bare WC(0001), ending in W, ordered monolayer of the phosphonic acid C8H19O3P (R-PO(OH)2 → RPO3H* + ½ H2, R = octyl), 3.9 molecules per nm², 2 per cell
functional: rev-vdW-DF2
remark: this kind of calculation missed its lab check
z_max(molecules) − z_max(uncoated surface), excluding H atoms: 10.6 Å

bare wurtzite ZnO(10-10), ordered monolayer of the carboxylic acid C12H24O3 (R-COOH → RCOO* + H*, R = 11-hydroxyundecyl, H* on a surface anion), 4.47 molecules per nm², 3 per cell
functional: rev-vdW-DF2
remark: this kind of calculation missed its lab check
z_max(molecules) − z_max(uncoated surface), excluding H atoms: 14.4 Å

clean rutile SnO2 (110) surface, ordered monolayer of the thiol C11H25NS (R-SH → RS* + H*, R = 11-aminoundecyl, H* on a surface anion), 3.11 molecules/nm², 2 per cell
functional: rev-vdW-DF2
remark: this kind of calculation missed its lab check; sensitive to the slab's thickness
z_max(molecules) − z_max(uncoated surface), excluding H atoms: 10.0 Å

bare Ti(0001) surface, ordered monolayer of the carboxylic acid C11H5F17O2 (R-COOH → RCOO* + ½ H2, R = 1H,1H,2H,2H-perfluorodecyl), 2.69 molecules/nm², 1 per cell
functional: rev-vdW-DF2
remark: this kind of calculation missed its lab check; r2SCAN+rVV10's magnetism here may be an artefact; a carboxylate has bent over, and binds through its carbon too; without spin, though the layer may be magnetic
z_max(molecules) − z_max(uncoated surface), excluding H atoms: 11.4 Å

bare tetragonal SrTiO3(001), SrO-ended, ordered monolayer of the phosphonic acid C8H19O3P (R-PO(OH)2 → RPO3H* + H*, R = octyl, H* on a surface anion), 2.2 molecules/nm², 2 per cell
functional: rev-vdW-DF2
remark: this kind of calculation missed its lab check; protons moved, so the layer isn't quite the equation's product; includes a rearrangement of the surface
z_max(molecules) − z_max(uncoated surface), excluding H atoms: 6.3 Å

uncoated AlN(10-10) substrate, ordered monolayer of the thiol C11H24OS (R-SH → RS* + H*, R = 11-hydroxyundecyl, H* on a surface anion), 3.24 molecules/nm², 1 per cell
functional: rev-vdW-DF2
remark: this kind of calculation missed its lab check
z_max(molecules) − z_max(uncoated surface), excluding H atoms: 10.8 Å

uncoated NiAl(110) substrate, ordered monolayer of the thiol C18H38S (R-SH → RS* + ½ H2, R = octadecyl), 3.46 molecules/nm², 2 per cell
functional: rev-vdW-DF2
remark: this kind of calculation missed its lab check
z_max(molecules) − z_max(uncoated surface), excluding H atoms: 15.6 Å

uncoated TiC(100) substrate, ordered monolayer of the amine C12H27N (R-NH2 → RNH2*, R = dodecyl), 3.57 molecules/nm², 1 per cell
functional: rev-vdW-DF2
remark: this kind of calculation missed its lab check
z_max(molecules) − z_max(uncoated surface), excluding H atoms: 11.2 Å